At the hybrid DFT (HSE06) level, the neutral F interstitial in H₂CuSeO₅ (P1̄) (simulation box of 36 atoms) shows a computed energy of the lowest unoccupied state relative to the highest occupied state of 1.518 eV, a net spin magnetization integrated over the cell of 3 Bohr magnetons and a largest local magnetic moment (spin contribution) of 0.815 Bohr magnetons. At the DFT (r2SCAN) level, SrAu4As2 (P42/mnm) shows an electronic density of states near the Fermi level (within about 0.4 eV) of 0.255 states/eV per atom. According to DFT (PBEsol), Cr incorporated on the Ni sublattice in Ba₃NiO₄ (R3̄c) (1 out of 4) (remark: doubtful: two programs disagree under PBEsol) has a net spin magnetization integrated over the cell of 8 Bohr magnetons and a largest local magnetic moment (spin contribution) of 1.798 Bohr magnetons. According to DFT (r2SCAN), a neutral Cu vacancy in Ba4IrCuZn2 (P-6m2) (32-atom cell) has an average outward displacement of the defect's nearest neighbors of 0.185 Å and a displacement d_max of the most displaced host atom of 0.185 Å. At the DFT (r2SCAN) level, Hf substituting for Zr (14-fold site) in MgZr6N (P-1) (1 in 18) shows a substitution energy E_sub of 0.11 eV. At the MACE-MPA-0 (machine-learned potential) level, Cd incorporated on the In sublattice in InGaAl₂O₆ (R3̄) (1 out of 4) shows a substitution energy E_sub of 2.07 eV. According to hybrid DFT (HSE06), a (100)-oriented slab of PdAg₄Sn (thickness t ≈ 9 Å (ordered-cell indices)) has a computed band gap Eg of 0.00 eV. At the SevenNet-l3i5 (machine-learned potential) level, the (10-10) surface of FeCo3 (P-3m1) (4.2 Å film) shows an E_surf of 2.03 J m⁻².